{"formula": "Pt₂TiO₆", "sg": "C2/m", "xc": "r2SCAN+U", "κph,a (300 K, r2SCAN+U BTE) [W/(m K)]": 22.04, "b-axis κL at 300 K from the phonon BTE with r2SCAN+U [W/(m K)]": 58.45, "κL along c at 300 K (r2SCAN+U, phonon BTE) [W/(m K)]": 13.60, "phonon thermal conductivity κph in the direction where it is highest, from the Boltzmann equation with r2SCAN+U at 300 K [W/(m K)]": 58.45, "phonon mean free path at 50% cumulative lattice thermal conductivity at 300 K (BTE, r2SCAN+U) [nm]": 102.0, "r2SCAN+U BTE mean phonon thermal conductivity at 300 K neglecting phonon-isotope scattering [W/(m K)]": 31.45}